{"formula": "RbLaSe2", "sg": "R-3m", "xc": "WC", "direction-averaged hole mass mh (harmonic mean) [m0]": 0.606}
{"formula": "Rb2AuCl", "sg": "R-3m", "xc": "GAM", "direction-averaged hole mass mh (harmonic mean) [m0]": 2.278, "modulus of rigidity (Hill average) [GPa]": 6.50, "Young's modulus E in the Hill approximation [GPa]": 16.70, "elastic constant C11 [GPa]": 20.83, "elastic constant C12 [GPa]": 7.29}
{"formula": "KIrS2", "sg": "P63/mmc", "xc": "GGA-PBEsol", "direction-averaged hole mass mh (harmonic mean) [m0]": 0.923, "modulus of rigidity (Hill average) [GPa]": 41.17, "Young's modulus E in the Hill approximation [GPa]": 104.8, "elastic constant C11 [GPa]": 174.5, "elastic constant C12 [GPa]": 65.80}
{"formula": "RuAsP", "sg": "Pmn21", "xc": "BEEF-vdW", "remark": "doubtful", "direction-averaged hole mass mh (harmonic mean) [m0]": 0.316}
{"formula": "Zn5S2Te3", "sg": "Imm2", "xc": "MS1", "direction-averaged hole mass mh (harmonic mean) [m0]": 0.361}
{"formula": "Ba2MgS2BrCl", "sg": "I4mm", "xc": "rev-vdW-DF2", "remark": "doubtful: the cell isn't fully relaxed", "direction-averaged hole mass mh (harmonic mean) [m0]": 0.786, "E_mix (ref. Ba2MgS2Br2 and Ba2MgS2Cl2, both I4/mmm) [meV atom⁻¹]": 0.996}
{"formula": "Mg2AlGaAs2O2", "sg": "Pc", "xc": "HSE", "direction-averaged hole mass mh (harmonic mean) [m0]": 1.293, "E_mix (ref. MgGaAsO and MgAlAsO, both Pca21) [meV atom⁻¹]": 0.396}
{"formula": "Li2YScSe4", "sg": "P2/m", "xc": "EV93", "direction-averaged hole mass mh (harmonic mean) [m0]": 0.656}
{"formula": "HgMg3STe3", "sg": "P3m1", "xc": "PBEsol+U", "direction-averaged hole mass mh (harmonic mean) [m0]": 0.203}
{"formula": "CaMgCd2O4", "sg": "Cmmm", "xc": "DFT-LDA", "remark": "doubtful", "direction-averaged hole mass mh (harmonic mean) [m0]": 0.689}
{"formula": "CaThI2Br4", "sg": "C2", "xc": "r²SCAN+D3(BJ)", "remark": "doubtful", "direction-averaged hole mass mh (harmonic mean) [m0]": 2.297}
{"formula": "Sr4GeSe5", "sg": "I4", "xc": "GGA-PBEsol", "direction-averaged hole mass mh (harmonic mean) [m0]": 0.875, "modulus of rigidity (Hill average) [GPa]": 26.47, "Young's modulus E in the Hill approximation [GPa]": 66.16, "elastic constant C11 [GPa]": 99.33, "elastic constant C12 [GPa]": 23.12}
{"formula": "MgCd4S5", "sg": "R3m", "xc": "mBJ", "direction-averaged hole mass mh (harmonic mean) [m0]": 0.674}
{"formula": "Al2PNbO8", "sg": "Cmmm", "xc": "r²SCAN", "direction-averaged hole mass mh (harmonic mean) [m0]": 1.866}
{"formula": "SrMg3SnN4", "sg": "Cm", "xc": "GGA-PBEsol", "remark": "doubtful", "direction-averaged hole mass mh (harmonic mean) [m0]": 1.131}
{"formula": "BaInBO3F2", "sg": "P63/m", "xc": "r²SCAN-L", "remark": "doubtful", "direction-averaged hole mass mh (harmonic mean) [m0]": 3.082}
{"formula": "Ir4As4Te3Se", "sg": "R3", "xc": "vdW-DF2", "direction-averaged hole mass mh (harmonic mean) [m0]": 0.404, "E_mix (ref. IrAsTe and IrAsSe, both P213) [meV atom⁻¹]": 13.61}
{"formula": "In2Al3P5", "sg": "I-4m2", "xc": "r²SCAN", "direction-averaged hole mass mh (harmonic mean) [m0]": 0.324}
{"formula": "La2TeH4", "sg": "R-3m", "xc": "AM05", "direction-averaged hole mass mh (harmonic mean) [m0]": 0.644}
{"formula": "Zn3Zr2TiN6", "sg": "P31m", "xc": "r²SCAN+D3(BJ)-ATM", "direction-averaged hole mass mh (harmonic mean) [m0]": 0.496, "largest normal-mode wavenumber at the simulation cell's Brillouin-zone center [cm^-1]": 699.5, "E_mix (ref. ZnZrN2 and ZnTiN2, both P3m1) [meV atom⁻¹]": 9.484}
{"formula": "Na4H2O2BrCl", "sg": "Pm", "xc": "r²SCAN", "remark": "doubtful", "direction-averaged hole mass mh (harmonic mean) [m0]": 1.230}
{"formula": "Si5GeS12", "sg": "C2", "xc": "GGA-PBEsol", "remark": "doubtful", "direction-averaged hole mass mh (harmonic mean) [m0]": 2.033}
{"formula": "KAlGeO4", "sg": "I-4", "xc": "GGA-PBEsol", "direction-averaged hole mass mh (harmonic mean) [m0]": 3.767, "modulus of rigidity (Hill average) [GPa]": 21.14, "Young's modulus E in the Hill approximation [GPa]": 55.79, "elastic constant C11 [GPa]": 104.7, "elastic constant C12 [GPa]": 24.49}
{"formula": "Pb2SiS4 (lead thiosilicate)", "sg": "Ama2", "xc": "GLLB-SC", "direction-averaged hole mass mh (harmonic mean) [m0]": 1.443}
{"formula": "BaSrTa4O12", "sg": "P2/m", "xc": "r²SCAN", "direction-averaged hole mass mh (harmonic mean) [m0]": 1.764, "largest normal-mode wavenumber at the simulation cell's Brillouin-zone center [cm^-1]": 848.0}
{"formula": "Sr3SSe2", "sg": "Immm", "xc": "GLLB-SC", "direction-averaged hole mass mh (harmonic mean) [m0]": 0.584}
{"formula": "ThTeF2", "sg": "Pmmn", "xc": "DFT-LDA", "remark": "doubtful", "direction-averaged hole mass mh (harmonic mean) [m0]": 0.440}
{"formula": "BeZn2S2Se", "sg": "I-4m2", "xc": "r²SCAN", "direction-averaged hole mass mh (harmonic mean) [m0]": 0.410}
{"formula": "Fr3AtI2Br3Cl3", "sg": "Cm", "xc": "r²SCAN", "remark": "doubtful", "direction-averaged hole mass mh (harmonic mean) [m0]": 1.551}
{"formula": "Cd5S2Se2Te", "sg": "I-4m2", "xc": "HSE", "remark": "doubtful", "direction-averaged hole mass mh (harmonic mean) [m0]": 0.338}
{"formula": "Cd4Zn2Se3STe2", "sg": "C2", "xc": "SCAN+rVV10", "direction-averaged hole mass mh (harmonic mean) [m0]": 0.220}
{"formula": "RbRhSe2", "sg": "R-3m", "xc": "GGA-PBEsol", "direction-averaged hole mass mh (harmonic mean) [m0]": 1.019, "modulus of rigidity (Hill average) [GPa]": 31.15, "Young's modulus E in the Hill approximation [GPa]": 79.33, "elastic constant C11 [GPa]": 125.1, "elastic constant C12 [GPa]": 38.42}